monoclinic ZrO2, substitutional Ir on the Zr site (IrZr), charge +2, spin 3/2, about C1 symmetry, nucleus: O with 1 Ir at 1.87 Å and 2 Zr at 2.34 to 2.40 Å, 1.87 Å from the atom with the most spin by DFT-HSE06 => smallest-magnitude principal value of the ¹⁷O hyperfine tensor 11.4 MHz, intermediate-magnitude principal value of the ¹⁷O hyperfine tensor -12.5 MHz, ¹⁷O principal hyperfine coupling constant (largest in magnitude) -32.3 MHz, core-polarization contribution to the ¹⁷O isotropic hyperfine coupling constant 18.3 MHz
interstitial H in amorphous In-Sn-Zn oxide (In:Sn:Zn = 4:1:1), 150-atom sample no. 4 by HISS (remark: a learned potential made the glass; not checked against measurements) => conduction band minimum minus the (+1/-1) transition level from the lowest formation energy over sites in each charge state (only the hydride included for -1) -0.94 eV, (+1/-1) charge transition level below the conduction band minimum, between the most stable site of each charge state -0.65 eV
reaction SiH3N(CH3)2* → N(CH3)2* + SiH3* on Si-terminated CoSi2(111) precovered with 3.6 CO per nm², A = 1.12 nm² by harmonic transition-state theory on rev-vdW-DF2 (remark: this method missed its lab check on clean surfaces' barriers; a lower path may have been missed; may be too fast, as any rise to the separated fragments isn't counted) => base-10 logarithm of the forward reaction rate constant in s⁻¹ at 200 °C 4.8, base-10 logarithm of the forward reaction rate constant in s⁻¹ at 300 °C 6.1, base-10 logarithm of the forward reaction rate constant in s⁻¹ at 400 °C 7.0
Ge(110) surface covered with adsorbed chlorine, reaction SiH4(g) + Cl* → SiH3* + HCl(g) (exchange with a surface group; the two bonds swap partners) at a surface Ge atom, surface supercell of 1.36 nm² by transition-state theory on RPBE//r²SCAN+rVV10 (remark: not checked against measurements; includes the strain of a crowded layer) => log10 of the reaction rate per free site in s⁻¹ from the gas at 1 Torr and 300 °C -26.0, log10 of the reaction rate per free site in s⁻¹ from the gas at 1 Torr and 400 °C -21.7, log10 of the reaction rate per free site in s⁻¹ from the gas at 1 Torr and 500 °C -18.5
SiO2 (P41212), low cristobalite, (010)[100] shear, all other stress components relaxed by HSE06 on r²SCAN geometries (remark: the same calculation in r2SCAN missed its lab check; in r2SCAN an instability sets in before the peak) => ideal shear strength τ_max (estimated at the strain where the r2SCAN stress peaks) 17.3 GPa
one additional F atom incorporated in an amorphous Ti42C17N41 matrix, one structural model, bottleneck (highest saddle) of the easiest percolating pathway, distances to Ti: 1.99, 2.03, 2.50 Å by DFT-r2SCAN (remark: a learned potential made the glass) => Bader charge on F -0.77 e, approximate partial volume of F 13.7 Å³, Δr_max over all host atoms (found for C) 0.68 Å
ZrSiO4 (I41/amd), substitutional Al on the Si site (AlSi), charge 0, spin 1/2, about Cs symmetry, nucleus: Zr with 8 O at 2.10 to 2.36 Å, 2.36 Å from the atom with the most spin by DFT-HSE06 (remark: a lower, rearranged state exists; the isotropic part is numerically unsure by about 3 MHz; the isotropic part lacks core polarization) => ⁹¹Zr Fermi contact term A_iso 6.14 MHz
N vacancy with added O near the interface of Si3N4 on the polar faces of GaN, 1.2 Å deep in a-Si3N4 on Ga-face GaN (0001), interface 1 by DFT-r2SCAN (remark: one site in one model; not checked against measurements) => binding energy Eb referenced to an isolated O atom, positive for a bound state, with the defect charge unchanged at +1 8.92 eV, Eb vs. free O atom (EF = EV of GaN, positive when bound) 8.42 eV, energy cost of removing the bound O as a free atom with EF at mid-gap of GaN 8.92 eV, Eb vs. free O atom (EF = Ec of GaN, > 0 if bound) 8.63 eV